Within r2SCAN+rVV10 with HSE06 band edges, P63mc CdS(10-10) on P-6m2 InSe(0001) is found to have a valence band offset (CdS relative to InSe) of -0.439 eV and a conduction band offset (CdS relative to InSe) of 0.651 eV.

Within r2SCAN+rVV10 with HSE06 band edges, I41/a SrMoO4(001) on F-43m SiGe(110) is found to have a valence band offset (SrMoO4 relative to SiGe) of -4.13 eV and a conduction band offset (SrMoO4 relative to SiGe) of 0.0449 eV.

orthorhombic Si2CN4(100) on a cubic PbSe(110) substrate was studied in r2SCAN+rVV10 with HSE06 band edges, where its valence band offset (Si2CN4 relative to PbSe) equals -2.02 eV and its conduction band offset (Si2CN4 relative to PbSe) equals 3.44 eV.

Within r2SCAN+rVV10 with HSE06 band edges, P-3m1 MgBr2(0001) on Fddd Sc2S3(001) is found to have a valence band offset (MgBr2 relative to Sc2S3) of -2.37 eV and a conduction band offset (MgBr2 relative to Sc2S3) of 1.16 eV.

Within r2SCAN+rVV10 with HSE06 band edges, Fm-3m NaCl(100) on F-43m GaP(110), fit 2 is found to have a valence band offset (NaCl relative to GaP) of -3.01 eV and a conduction band offset (NaCl relative to GaP) of 1.47 eV.

cubic MgS(100) on a tetragonal Cu2ZnGeS4(001) substrate was studied in r2SCAN+rVV10 with HSE06 band edges, where its valence band offset (MgS relative to Cu2ZnGeS4) equals -1.09 eV and its conduction band offset (MgS relative to Cu2ZnGeS4) equals 1.08 eV.

Within r2SCAN+rVV10 with HSE06 band edges, Fm-3m NaF(100) on P-4m2 HgCdTe2(100) [zincblende (110)], fit 4 is found to have a valence band offset (NaF relative to HgCdTe2) of -4.50 eV and a conduction band offset (NaF relative to HgCdTe2) of 3.90 eV.

Within r2SCAN+rVV10 with HSE06 band edges, cubic SrF2(111) on an apatite Ca5P3O12F(11-20) substrate is found to have a valence band offset (SrF2 relative to Ca5P3O12F) of -1.89 eV and a conduction band offset (SrF2 relative to Ca5P3O12F) of -0.368 eV.